{"formula": "monoclinic germanium", "sg": "P21/m", "xc": "HSE12s", "calculated direct gap Eg,dir [eV]": 0.528}